Relaxed structures from a DFT study of Ti(cyclo[CCHCHCHCH])Cp adsorbed on Si/Ti-terminated Ti5Si3(0001)

They can include metastable forms and reference structures, such as a clean host or a free molecule. Learned potentials proposed many of the starting structures, and made any amorphous part.

A slab (C10H9Si36Ti55, net moment 3 μB), relaxed in rev-vdW-DF2 with the first 48 atoms held:
110
Lattice="12.894 0 0 -6.447 11.1665 0 0 0 25" pbc="T T F"
Si 6.447 0.807 6
Si 2.525 1.458 6
Si 10.369 1.458 6
Ti 0 1.858 6
Ti 4.838 2.793 6
Ti 8.056 2.793 6
Si 0 4.529 6
Si 3.922 5.18 6
Si 8.972 5.18 6
Ti 6.447 5.58 6
Ti -1.609 6.515 6
Ti 1.609 6.515 6
Si 6.447 8.251 6
Si -2.525 8.902 6
Si 2.525 8.902 6
Ti 0 9.303 6
Ti -4.838 10.237 6
Ti 4.838 10.237 6
Ti 4.298 0 7.276
Ti 8.596 0 7.276
Ti -2.149 3.722 7.276
Ti 2.149 3.722 7.276
Ti -4.298 7.444 7.276
Ti 4.298 7.444 7.276
Ti 1.609 0.929 8.552
Ti 11.285 0.929 8.552
Ti 6.447 1.864 8.552
Si 3.922 2.264 8.552
Si 8.972 2.264 8.552
Si 0 2.915 8.552
Ti 4.838 4.651 8.552
Ti 8.056 4.651 8.552
Ti 0 5.586 8.552
Si -2.525 5.987 8.552
Si 2.525 5.987 8.552
Si 6.447 6.637 8.552
Ti -1.609 8.373 8.552
Ti 1.609 8.373 8.552
Ti 6.447 9.308 8.552
Si -3.922 9.709 8.552
Si 3.922 9.709 8.552
Si 0 10.36 8.552
Ti 4.298 0 9.829
Ti 8.596 0 9.829
Ti -2.149 3.722 9.829
Ti 2.149 3.722 9.829
Ti -4.298 7.444 9.829
Ti 4.298 7.444 9.829
Ti 6.463 5.547 11.029
Si 2.555 1.46 11.11
Si 10.324 1.477 11.133
Ti -0.006 1.831 11.088
Ti 4.868 2.81 11.083
Ti 8.026 2.814 11.056
Si -0.018 4.501 11.076
Si 3.915 5.204 11.07
Si 9.018 5.193 11.113
Ti -1.571 6.528 11.088
Ti 1.59 6.51 11.111
Si 6.448 8.194 11.131
Si -2.542 8.9 11.066
Si 2.545 8.902 11.077
Ti 0.002 9.264 11.072
Ti -4.864 10.232 11.094
Ti 4.864 10.243 11.097
Si 6.452 0.767 11.197
Ti 2.113 3.767 12.38
Ti -4.233 7.44 12.542
Ti 4.246 7.444 12.536
Ti -2.168 11.061 12.517
Ti 2.157 11.087 12.543
Ti -2.106 3.715 12.563
Si 3.805 2.198 13.435
Ti 4.878 4.601 13.432
Ti 7.973 4.574 13.443
Ti 1.584 0.871 13.47
Ti 11.32 0.89 13.472
Si 8.998 2.203 13.54
Ti 0.04 5.511 13.519
Si 6.453 6.672 13.504
Ti -1.59 8.348 13.452
Ti 1.584 8.335 13.452
Ti 6.444 9.31 13.492
Si 0.051 2.851 13.732
Si -2.485 5.968 13.697
Si -3.955 9.692 13.743
Si 3.953 9.704 13.727
Si 0.001 10.325 13.665
Ti 6.407 1.952 13.762
Si 2.56 5.948 13.757
Ti 2.387 3.628 15.076
C 4.723 2.879 15.159
C 5.954 3.715 15.245
H 5.938 4.821 15.361
C 5.143 1.603 15.719
H 4.49 0.736 15.801
C 7.01 2.942 15.845
C 6.504 1.64 16.111
H 7.96 3.34 16.201
H 0.087 5.356 16.306
H 7.063 0.819 16.555
C 0.904 4.686 16.592
H -0.099 2.685 16.682
C 0.795 3.286 16.826
C 2.232 5.085 16.94
H 2.626 6.097 16.894
C 2.053 2.812 17.27
C 2.938 3.931 17.351
H 2.299 1.782 17.517
H 3.976 3.898 17.67

A slab (C10H9Si36Ti55, net moment 2.6 μB), relaxed in rev-vdW-DF2 with the first 48 atoms held:
110
Lattice="12.894 0 0 -6.447 11.1665 0 0 0 25" pbc="T T F"
Si 6.447 0.807 6
Si 2.525 1.458 6
Si 10.369 1.458 6
Ti 0 1.858 6
Ti 4.838 2.793 6
Ti 8.056 2.793 6
Si 0 4.529 6
Si 3.922 5.18 6
Si 8.972 5.18 6
Ti 6.447 5.58 6
Ti -1.609 6.515 6
Ti 1.609 6.515 6
Si 6.447 8.251 6
Si -2.525 8.902 6
Si 2.525 8.902 6
Ti 0 9.303 6
Ti -4.838 10.237 6
Ti 4.838 10.237 6
Ti 4.298 0 7.276
Ti 8.596 0 7.276
Ti -2.149 3.722 7.276
Ti 2.149 3.722 7.276
Ti -4.298 7.444 7.276
Ti 4.298 7.444 7.276
Ti 1.609 0.929 8.552
Ti 11.285 0.929 8.552
Ti 6.447 1.864 8.552
Si 3.922 2.264 8.552
Si 8.972 2.264 8.552
Si 0 2.915 8.552
Ti 4.838 4.651 8.552
Ti 8.056 4.651 8.552
Ti 0 5.586 8.552
Si -2.525 5.987 8.552
Si 2.525 5.987 8.552
Si 6.447 6.637 8.552
Ti -1.609 8.373 8.552
Ti 1.609 8.373 8.552
Ti 6.447 9.308 8.552
Si -3.922 9.709 8.552
Si 3.922 9.709 8.552
Si 0 10.36 8.552
Ti 4.298 0 9.829
Ti 8.596 0 9.829
Ti -2.149 3.722 9.829
Ti 2.149 3.722 9.829
Ti -4.298 7.444 9.829
Ti 4.298 7.444 9.829
Ti -1.579 6.512 11.039
Ti -0.005 9.265 11.032
Ti -4.87 10.257 11.027
Si 6.458 0.759 11.107
Si 2.525 1.476 11.069
Si 10.337 1.471 11.086
Ti -0.017 1.819 11.073
Ti 4.86 2.797 11.126
Ti 8.027 2.798 11.078
Si 3.886 5.201 11.131
Si 9.007 5.177 11.091
Ti 6.448 5.549 11.094
Ti 1.576 6.528 11.052
Si 6.436 8.232 11.099
Si 2.552 8.919 11.142
Ti 4.861 10.261 11.078
Si 0.014 4.48 11.167
Si -2.563 8.91 11.152
Ti 4.278 0.078 12.421
Ti 8.622 0.009 12.538
Ti 10.753 3.677 12.538
Ti 8.525 7.356 12.488
Ti 2.204 3.655 12.561
Ti 4.343 7.471 12.552
Si -3.81 9.595 13.333
Ti 1.618 0.827 13.51
Ti 11.261 0.958 13.478
Ti 6.465 1.876 13.481
Ti 4.842 4.645 13.508
Ti 8.024 4.646 13.462
Ti 6.509 9.457 13.495
Si -0.038 10.411 13.539
Si 0.028 2.904 13.629
Ti -0.006 5.745 13.557
Si -2.553 5.952 13.573
Si 2.542 5.976 13.561
Ti -1.55 8.311 13.552
Ti 1.534 8.359 13.581
Si 8.945 2.285 13.696
Si 6.433 6.615 13.745
Si 3.975 9.732 13.666
Si 3.986 2.25 13.818
C -0.074 7.64 15.24
C -4.823 10.454 15.152
Ti -2.345 10.586 15.201
H 1.71 1.568 15.477
H -0.117 6.564 15.586
C 1.124 8.377 15.746
C 2.036 0.542 15.764
H 2.12 7.919 15.837
C -1.262 8.477 15.789
H -4.384 8.378 15.887
C -4.301 9.451 16.055
H -2.057 7.878 16.249
C 0.731 9.508 16.472
C -0.669 9.595 16.558
H 1.427 10.213 16.93
C 2.751 0.305 16.963
C -3.648 10.065 17.151
H -1.129 10.092 17.415
H 3.143 1.071 17.628
H -3.193 9.543 17.99

A slab (C10H9Si36Ti55, net moment 2.9 μB), relaxed in rev-vdW-DF2 with the first 48 atoms held:
110
Lattice="12.894 0 0 -6.447 11.1665 0 0 0 25" pbc="T T F"
Si 6.447 0.807 6
Si 2.525 1.458 6
Si 10.369 1.458 6
Ti 0 1.858 6
Ti 4.838 2.793 6
Ti 8.056 2.793 6
Si 0 4.529 6
Si 3.922 5.18 6
Si 8.972 5.18 6
Ti 6.447 5.58 6
Ti -1.609 6.515 6
Ti 1.609 6.515 6
Si 6.447 8.251 6
Si -2.525 8.902 6
Si 2.525 8.902 6
Ti 0 9.303 6
Ti -4.838 10.237 6
Ti 4.838 10.237 6
Ti 4.298 0 7.276
Ti 8.596 0 7.276
Ti -2.149 3.722 7.276
Ti 2.149 3.722 7.276
Ti -4.298 7.444 7.276
Ti 4.298 7.444 7.276
Ti 1.609 0.929 8.552
Ti 11.285 0.929 8.552
Ti 6.447 1.864 8.552
Si 3.922 2.264 8.552
Si 8.972 2.264 8.552
Si 0 2.915 8.552
Ti 4.838 4.651 8.552
Ti 8.056 4.651 8.552
Ti 0 5.586 8.552
Si -2.525 5.987 8.552
Si 2.525 5.987 8.552
Si 6.447 6.637 8.552
Ti -1.609 8.373 8.552
Ti 1.609 8.373 8.552
Ti 6.447 9.308 8.552
Si -3.922 9.709 8.552
Si 3.922 9.709 8.552
Si 0 10.36 8.552
Ti 4.298 0 9.829
Ti 8.596 0 9.829
Ti -2.149 3.722 9.829
Ti 2.149 3.722 9.829
Ti -4.298 7.444 9.829
Ti 4.298 7.444 9.829
Ti 0.005 1.839 11.044
Ti -4.88 10.284 11.038
Si 6.448 0.775 11.079
Si 2.56 1.489 11.095
Si 10.345 1.474 11.112
Ti 4.874 2.807 11.086
Ti 8.03 2.798 11.073
Si -0.006 4.497 11.099
Si 3.887 5.173 11.097
Si 8.985 5.181 11.065
Ti 6.436 5.548 11.098
Ti -1.6 6.534 11.094
Ti 1.574 6.542 11.072
Si -2.584 8.938 11.141
Si 2.564 8.933 11.141
Ti -0.005 9.271 11.078
Ti 4.865 10.252 11.075
Si 6.461 8.227 11.175
Ti 4.31 7.364 12.417
Ti 8.566 0.029 12.536
Ti 4.321 0.056 12.532
Ti 2.151 3.733 12.538
Ti 10.707 3.739 12.54
Ti 8.603 7.351 12.53
Ti 1.564 0.903 13.447
Ti 8.033 4.617 13.436
Si -3.843 9.641 13.44
Ti 11.365 0.816 13.467
Ti 6.448 1.881 13.455
Ti -0.025 5.598 13.454
Ti -1.564 8.343 13.464
Ti 1.545 8.365 13.49
Si 3.82 9.591 13.47
Si -0.028 2.908 13.581
Ti 4.776 4.707 13.587
Si 2.461 6.034 13.642
Si 3.931 2.293 13.685
Si 8.969 2.264 13.687
Si -2.497 5.992 13.741
Si 6.449 6.624 13.685
Si -0.014 10.346 13.692
Ti 6.462 9.402 13.789
Ti 4.335 7.365 15.206
C 5.394 10.563 15.475
C -6.151 11.104 15.46
H 10.928 0.009 15.59
H 0.541 0.998 15.626
H 4.467 4.186 15.726
C 5.439 9.135 15.782
C -5.277 10.02 15.835
C 6.832 8.873 16.055
H -4.216 10.13 16.051
C 4.346 5.204 16.154
H 2.113 5.389 16.285
H 7.25 7.908 16.334
C 3.092 5.769 16.557
H 6.441 5.729 16.753
C 5.379 5.948 16.814
C 3.356 6.896 17.356
C 4.77 6.995 17.532
H 2.613 7.573 17.772
H 5.279 7.752 18.119

A slab (C10H9Si36Ti55, net moment 2.2 μB), relaxed in rev-vdW-DF2 with the first 48 atoms held:
110
Lattice="12.894 0 0 -6.447 11.1665 0 0 0 25" pbc="T T F"
Si 6.447 0.807 6
Si 2.525 1.458 6
Si 10.369 1.458 6
Ti 0 1.858 6
Ti 4.838 2.793 6
Ti 8.056 2.793 6
Si 0 4.529 6
Si 3.922 5.18 6
Si 8.972 5.18 6
Ti 6.447 5.58 6
Ti -1.609 6.515 6
Ti 1.609 6.515 6
Si 6.447 8.251 6
Si -2.525 8.902 6
Si 2.525 8.902 6
Ti 0 9.303 6
Ti -4.838 10.237 6
Ti 4.838 10.237 6
Ti 4.298 0 7.276
Ti 8.596 0 7.276
Ti -2.149 3.722 7.276
Ti 2.149 3.722 7.276
Ti -4.298 7.444 7.276
Ti 4.298 7.444 7.276
Ti 1.609 0.929 8.552
Ti 11.285 0.929 8.552
Ti 6.447 1.864 8.552
Si 3.922 2.264 8.552
Si 8.972 2.264 8.552
Si 0 2.915 8.552
Ti 4.838 4.651 8.552
Ti 8.056 4.651 8.552
Ti 0 5.586 8.552
Si -2.525 5.987 8.552
Si 2.525 5.987 8.552
Si 6.447 6.637 8.552
Ti -1.609 8.373 8.552
Ti 1.609 8.373 8.552
Ti 6.447 9.308 8.552
Si -3.922 9.709 8.552
Si 3.922 9.709 8.552
Si 0 10.36 8.552
Ti 4.298 0 9.829
Ti 8.596 0 9.829
Ti -2.149 3.722 9.829
Ti 2.149 3.722 9.829
Ti -4.298 7.444 9.829
Ti 4.298 7.444 9.829
Ti 8.021 2.795 11.02
Ti 6.45 5.528 11.017
Ti -1.566 6.539 11.047
Si 2.543 1.478 11.111
Si 10.328 1.469 11.106
Ti -0.012 1.828 11.091
Ti 4.864 2.803 11.066
Si 0.007 4.509 11.061
Si 9.026 5.195 11.14
Ti 1.582 6.533 11.054
Si 6.423 8.196 11.113
Si -2.527 8.926 11.129
Si 2.54 8.912 11.074
Ti 0.011 9.262 11.055
Ti -4.872 10.242 11.121
Ti 4.857 10.248 11.093
Si 6.434 0.747 11.2
Si 3.887 5.198 11.167
Ti -4.292 7.503 12.391
Ti -2.059 3.684 12.501
Ti 2.075 3.734 12.549
Ti 4.224 7.496 12.533
Ti 2.18 11.1 12.535
Ti -2.252 11.141 12.554
Ti -0.039 5.664 13.437
Si -2.633 5.926 13.405
Si 6.434 6.688 13.448
Ti 1.597 0.916 13.495
Ti 11.303 0.916 13.474
Ti 6.458 2.069 13.547
Si 9.01 2.241 13.519
Ti 7.993 4.625 13.507
Ti 1.534 8.37 13.47
Ti 6.42 9.303 13.49
Si -0.043 10.486 13.499
Si 3.902 2.282 13.6
Ti 4.902 4.647 13.636
Si 2.488 5.994 13.629
Si 0.005 2.875 13.77
Ti -1.591 8.323 13.835
Si -3.997 9.685 13.796
Si 3.94 9.725 13.762
Ti 8.523 7.003 15.05
C 6.598 3.937 15.25
H -0.696 5.758 15.522
C -0.997 6.826 15.457
H 6.638 2.858 15.59
C -0.072 7.931 15.568
C 7.814 4.759 15.724
H 1.02 7.822 15.694
C 5.446 4.704 15.808
C -2.356 7.281 15.759
H 4.441 4.269 15.932
H 8.71 4.193 16.012
C -0.839 9.071 15.988
C -2.187 8.676 16.113
H -0.43 10.051 16.224
H -2.981 9.351 16.433
C 5.905 5.78 16.586
C 7.313 5.828 16.601
H 5.252 6.473 17.118
H 7.888 6.276 17.421
